DFT-PBEsol run on monoclinic HNiO2 [C2/m] finished: average Ni-site bond length (6 nearest neighbors) = 1.934 angstrom
DFT (r2SCAN) run on MgNiO2 [C2/m] (remark: not the ground state) finished: average Ni-site bond length (6 nearest neighbors) = 2.099 angstrom